## MgPdTe (331) (space group No. 216)
DFT (r2SCAN) results
surface energy: 0.8 J/m2

## Cs7K2Ag3As2I6 (space group No. 166)
r2SCAN+rVV10 results
density: 4.73 g/cm³
energy above competing phases: 16 meV/atom
cohesive energy: 2.82 eV/atom

## Cs2Ge2SiO7 (space group Cc)
hybrid DFT (HSE06) results
calculated band gap: 4.8 eV

## BaBi2Se4 (space group R-3m)
r2SCAN+rVV10 results
energy of formation: -0.9 eV/atom

## MoC (space group No. 109)
DFT (r2SCAN) results
calculated band gap: 0.0 eV
measured: MoC (NaCl type, Fm-3m): band gap 0 eV (a metal, no gap)

## NH4Rb4Mn2Cl9 (space group I-4m2)
r2SCAN+rVV10 results
density: 2.76 g/cm³
energy above competing phases: 28 meV/atom
cohesive energy: 3.43 eV/atom

## Y5AlTe4 (space group No. 12)
DFT (r2SCAN) results
density: 5.57 g/cm³
energy above competing phases: 23 meV/atom
cohesive energy: 4.67 eV/atom
states at Fermi level: 0.38 per eV per atom

## Pt2Al3 (11-20) (space group No. 164)
DFT (r2SCAN) results
work function: 4.9 eV

## MnFeCo4AlSi (space group No. 123), dilute-limit Cu incorporation
DFT (r2SCAN) results
heat of solution of Cu: 0.28 eV
heat of solution of Cu at saturation: 0.38 eV
change of volume by one atom of Cu: 5.1 Å³
excess of the heat at saturation over that from the element: 0.10 eV

## Li2UMo2O10 (space group No. 2)
hybrid DFT (HSE06) results
calculated least direct gap: 4.64 eV

## CsLiNi12Sb2O18 (space group No. 2)
r2SCAN+U results
elongation of the equilibrium shape: 1.13
flatness of the equilibrium shape: 3.2
share of the equilibrium shape on its main form of face: 63 %
mean surface energy of the equilibrium shape: 0.64 J/m²
formation energy of a 5 nm particle: -1.315 eV per atom
sphericity of the equilibrium shape: 0.69

## Bi4Si3O12 (space group No. 220), neutral O-site vacancy (V_O), oxygen-rich environment
DFT (r2SCAN) results
defect formation energy: 5.0 eV

## Ca3MnFe12Ti16O48 (space group No. 42)
r2SCAN+U results
remark: the magnetic order is undecided
net moment: 0.3 μB/atom

## W2NiPt3 (space group No. 47)
DFT (r2SCAN) results
calculated band gap: 0.0 eV

## Cd4SeS3 (space group I4/mmm)
DFT (r2SCAN) results
shear modulus: 37 GPa
Young's modulus: 97 GPa

## Mg3ZnIn8S16 (space group No. 10)
r2SCAN+rVV10 results
bulk modulus: 78 GPa